Calculated properties

* Ni32Si32B [R3], no spin: r²SCAN D_calc 6.43 g/cm³, cohesive energy (E_coh) 5.00 eV/atom, total DOS at the Fermi energy 0.299 per eV per atom
* Ti4MnRu3(101) surface [P4/mmm]: r²SCAN surface energy 2.77 J/m^2
* cubic spinel ZnIn2O4: DD-RSH-CAM with spin-orbit coupling calculated energy gap 4.17 eV
* YNiRh2B(110) surface [P4/mmm], nonmagnetic calculation: r²SCAN work function 3.63 eV
* La17Sn6WO36 [P1]: r²SCAN ΔHf -3.06 eV/atom
* Ti6BN3(10-2) surface [P2_1/m]: r²SCAN surface energy 2.29 J/m^2
* Na2Sb4O11 [R-3c]: HSE calculated minimum direct band gap 2.84 eV
* ThSbSe [P4/nmm]: r2SCAN+rVV10 ΔHf -1.47 eV/atom
* Ba2Pd9Sb3 [C2/c]: GGA-PBEsol ΔHf -0.59 eV/atom
* PrNi5B2 [P4/mmm]: r²SCAN K0 131 GPa
* chalcopyrite CdSiAs2 [I-42d]: r2SCAN+rVV10 D_calc 5.10 g/cm³, E_compound − E_competing phases -48 meV atom⁻¹, cohesive energy (E_coh) 3.25 eV/atom; vs experiment: density = 5.12 g/cm³ (chalcopyrite, from lattice constants)
* CuCd24Be7Se32 [P-43m]: r2SCAN+rVV10 (remark: the magnetic order is undecided) maximum atomic magnetic moment μ_max 0.29 Bohr magnetons, Js 0.01 T
* ZrWSi [Pnma]: GGA-PBEsol ρλ 19.9 10⁻¹⁶ Ω m², resistivity–mean free path product along the most favorable axis 15.7 10⁻¹⁶ Ω m², resistivity scaling figure of merit ρ0 × λ (worst axis) 24.9 10⁻¹⁶ Ω m², degree of current spin polarization (negative when minority-spin dominated) 0.00 %
* Fe2RhPt4Cu [P4mm], (001) surface: r²SCAN surface energy 1.77 J/m^2
* Cd2Sn2As3N [C2]: r²SCAN calculated energy gap 0.00 eV
* PbTi7O16(010) surface [P1]: r²SCAN surface energy 1.05 J/m^2